We ran r2SCAN meta-GGA on Sr2HfRuO6 (I4/m) and found that its theoretical band gap is 0.00 eV.

When Pt3TeSSe4 (Cm) is calculated with rev-vdW-DF2, the theoretical band gap is 0.00 eV.

When NaLaSn2O6 (P4/mmm) is calculated with DFT (PBEsol), the theoretical band gap is 1.61 eV.

When ZrReS2Te2 (P-6m2) (at 2 GPa) is calculated with DFT-LDA, the theoretical band gap is 0.00 eV.

When Si5C (I-4m2) (-2% uniaxial strain along [001]) is calculated with optB88-vdW, the theoretical band gap is 0.00 eV.

When Cu4BN2Cl (P4/mmm) is calculated with DFT (PBE), the theoretical band gap is 0.00 eV.

We ran HSE06@PBE on Cd3ZnSe4 (P3m1) and found that its theoretical band gap is 1.35 eV.

When ordered Ga0.5Al0.5P0.5Sb0.5 (Pmm2) is calculated with GW (G0W0 from PBE) (remark: doubtful: the step to a band edge, which was taken from another method's bands, may not hold here), the theoretical band gap is 1.00 eV.